DFT results

Q: What does ωB97M-V/SMD//B3LYP-D4 give for the third transition state in the aqueous cleavage of the In-As bond of InCl2(H2O)-AsH2 (a cluster model of InAs) by H3PO4 (3 further explicit waters, etchant at 1 mol/L, a path on which the metal first binds the new group; at this point: In-As breaks)?
A: The In-As Wiberg bond order (bond to the leaving group) is 0.10, the intrinsic atomic orbital charge on the central In is 1.31 e and the intrinsic atomic orbital charge on the leaving As is 0.14 e.